First-principles data

At the a learned potential, harmonic, on a structure that the potential relaxed and DFT didn't level, monoclinic NaAlSi3O8 [C2, #5] (element: Na) shows a lowest cell-doubling zone-boundary phonon frequency (MLIP, imaginary modes shown as negative) of 45 cm⁻¹.